amorphous In-Ga-O with In:Ga = 1:5, O atom (bonded to 3 Ga; 2.51 Å from the defect) at interstitial H (charge -1; as H on metal; nearest metals Ga at 1.6 Å, Ga at 1.7 Å, Ga at 2.7 Å, Ga at 3.1 Å and Ga at 3.1 Å)
functional: LAK on r2SCAN geometries
remark: such values missed their lab check; a learned potential made the glass; usually not the lowest form at this charge
¹⁷O quadrupole coupling C_Q (eQV_zz/h): 5.02 MHz

amorphous Ga-Zn oxide (Ga:Zn = 2:1), O atom (bonded to 2 Ga and 1 Zn; 3.32 Å from the defect) at interstitial H (charge +1; as a hydroxyl; nearest metals Ga at 2.5 Å, Zn at 2.6 Å, Ga at 3.2 Å, Zn at 3.3 Å and Ga at 3.3 Å)
functional: r2SCAN meta-GGA
remark: such values missed their lab check; a learned potential made the glass; includes a lasting rearrangement of the glass
¹⁷O quadrupole coupling C_Q (eQV_zz/h): 4.11 MHz
quadrupolar asymmetry parameter η_Q: 0.45

a-In–Ga–Zn–O with cation ratio In:Ga:Zn = 2:1:1, O atom (bonded to 2 In and 2 Zn; 2.81 Å from the defect) at interstitial H (charge +1; as a hydroxyl; nearest metals Zn at 2.5 Å, In at 2.6 Å, Zn at 2.7 Å, Ga at 2.9 Å and Zn at 2.9 Å)
functional: r2SCAN meta-GGA
remark: such values missed their lab check; a learned potential made the glass; includes a lasting rearrangement of the glass
¹⁷O quadrupole coupling C_Q (eQV_zz/h): 2.91 MHz
quadrupolar asymmetry parameter η_Q: 0.81

amorphous In-Ga-Zn oxide (In:Ga:Zn = 1:3:2), O atom (bonded to 1 Ga and 3 Zn; 2.58 Å from the defect) at interstitial H (charge -1; as H on metal; nearest metals Zn at 1.7 Å, Zn at 1.7 Å, Ga at 2.6 Å, Ga at 3.0 Å and Zn at 3.6 Å)
functional: HSE06 on r2SCAN geometries
remark: such values missed their lab check; a learned potential made the glass; usually not the lowest form at this charge
¹⁷O quadrupole coupling C_Q (eQV_zz/h): 2.57 MHz

amorphous In-Zn-O with In:Zn = 1:1, O atom (bonded to 3 In and 1 Zn; to 4 In and 1 Zn without the defect; 2.73 Å from the defect) at an O vacancy (charge +2; the missing O was bonded to 4 In; nearest metals In at 2.2 Å, In at 2.3 Å, In at 2.4 Å, In at 2.8 Å and Zn at 3.2 Å)
functional: LAK on r2SCAN geometries
remark: such values missed their lab check; a learned potential made the glass
¹⁷O quadrupole coupling C_Q (eQV_zz/h): -2.73 MHz

amorphous In-Zn-O with In:Zn = 2:1, O atom (bonded to 4 In; 3.00 Å from the defect) at interstitial H (charge -1; as H on metal; nearest metals Zn at 2.0 Å, In at 2.0 Å, Zn at 2.0 Å, Zn at 2.3 Å and Zn at 3.1 Å)
functional: r2SCAN meta-GGA
remark: such values missed their lab check; a learned potential made the glass; it may ionize in a larger cell; usually not the lowest form at this charge
¹⁷O quadrupole coupling C_Q (eQV_zz/h): 2.00 MHz
quadrupolar asymmetry parameter η_Q: 0.72

amorphous Ga-Zn oxide (Ga:Zn = 1:2), O atom (bonded to 1 Ga and 2 Zn; 2.52 Å from the defect) at an O vacancy (charge 0; the missing O was bonded to 4 Zn; nearest metals Zn at 1.7 Å, Zn at 1.8 Å, Zn at 2.0 Å, Zn at 3.1 Å and Zn at 3.3 Å)
functional: HSE06 on r2SCAN geometries
remark: such values missed their lab check; a learned potential made the glass
¹⁷O quadrupole coupling C_Q (eQV_zz/h): 4.27 MHz

amorphous In-Ga-O with In:Ga = 1:2, O atom (bonded to 1 In and 2 Ga at 1.82 to 2.05 Å), defect-free, quenched sample 8
functional: r2SCAN meta-GGA
remark: such values missed their lab check; a learned potential made the glass
¹⁷O quadrupole coupling C_Q (eQV_zz/h): 4.83 MHz
quadrupolar asymmetry parameter η_Q: 0.43

amorphous Ga-Zn-O with Ga:Zn = 1:1, O atom (bonded to 3 Ga at 1.86 to 2.03 Å), defect-free, quenched sample 8
functional: HSE06 on r2SCAN geometries
remark: such values missed their lab check; a learned potential made the glass; the sign means little, as η is near 1
¹⁷O quadrupole coupling C_Q (eQV_zz/h): 5.21 MHz

InGaZnO4 with an amorphous structure, O atom (bonded to 1 In and 2 Ga; 3.79 Å from the defect) at an O vacancy holding one H (charge -1; as H on metal; the missing O was bonded to 2 Ga and 1 Zn; nearest metals Ga at 1.5 Å, Ga at 1.5 Å, Zn at 2.0 Å, Zn at 3.8 Å and In at 3.8 Å)
functional: HSE06 on r2SCAN geometries
remark: such values missed their lab check; a learned potential made the glass; metals trap two of the electrons, and in HSE06 such forms are almost never as stable as charge +1
¹⁷O quadrupole coupling C_Q (eQV_zz/h): 5.28 MHz

amorphous In-Zn-O with In:Zn = 5:1, O atom (bonded to 2 In and 1 Zn; to 2 In and 2 Zn without the defect; 3.56 Å from the defect) at interstitial H (charge +1; as a hydroxyl; nearest metals In at 2.6 Å, In at 2.6 Å, In at 2.6 Å, In at 2.8 Å and In at 3.4 Å)
functional: r2SCAN meta-GGA
remark: such values missed their lab check; a learned potential made the glass; the sign means little, as η is near 1
¹⁷O quadrupole coupling C_Q (eQV_zz/h): -1.19 MHz
quadrupolar asymmetry parameter η_Q: 0.96

amorphous In-Ga-O with In:Ga = 1:1, O atom (bonded to 4 In at 2.11 to 2.37 Å), defect-free, quenched sample 6
functional: r2SCAN meta-GGA
remark: such values missed their lab check; a learned potential made the glass
¹⁷O quadrupole coupling C_Q (eQV_zz/h): -2.03 MHz
quadrupolar asymmetry parameter η_Q: 0.20

amorphous In-Zn-O with In:Zn = 1:5, O atom (bonded to 2 In and 2 Zn; 3.32 Å from the defect) at an O vacancy (charge +2; the missing O was bonded to 1 In and 2 Zn; nearest metals In at 2.1 Å, Zn at 2.3 Å, Zn at 2.4 Å, Zn at 3.1 Å and Zn at 3.1 Å)
functional: r2SCAN meta-GGA
remark: such values missed their lab check; a learned potential made the glass
¹⁷O quadrupole coupling C_Q (eQV_zz/h): -2.17 MHz
quadrupolar asymmetry parameter η_Q: 0.79

amorphous In-Ga-Zn oxide (In:Ga:Zn = 3:2:1), O atom (bonded to 1 In and 2 Ga at 1.84 to 2.24 Å), defect-free, quenched sample 6
functional: HSE06 on r2SCAN geometries
remark: such values missed their lab check; a learned potential made the glass
¹⁷O quadrupole coupling C_Q (eQV_zz/h): 5.28 MHz

a-In–Ga–Zn–O with cation ratio In:Ga:Zn = 1:1:2, O atom (bonded to 1 Ga and 3 Zn; 3.07 Å from the defect) at interstitial H (charge -1; as H on metal; nearest metals Zn at 1.7 Å, In at 2.0 Å, In at 2.8 Å, Zn at 3.1 Å and Ga at 3.4 Å)
functional: LAK on r2SCAN geometries
remark: such values missed their lab check; a learned potential made the glass; usually not the lowest form at this charge
¹⁷O quadrupole coupling C_Q (eQV_zz/h): 4.49 MHz

amorphous In-Ga-Zn oxide (In:Ga:Zn = 2:3:1), O atom (bonded to 3 In at 2.08 to 2.14 Å), defect-free, quenched sample 7
functional: HSE06 on r2SCAN geometries
remark: such values missed their lab check; a learned potential made the glass
¹⁷O quadrupole coupling C_Q (eQV_zz/h): 4.62 MHz